DFT results

* Σ97 (940)[001] symmetric tilt grain boundary in fcc Al: r2SCAN meta-GGA shortest Al-Al distance 2.50 Å
* the Σ19 (532)[-111] symmetric tilt grain boundary in L12 Al3Sc: r2SCAN meta-GGA shortest Al-Al distance 2.59 Å, shortest Al-Sc distance 2.76 Å, shortest Sc-Sc distance 3.68 Å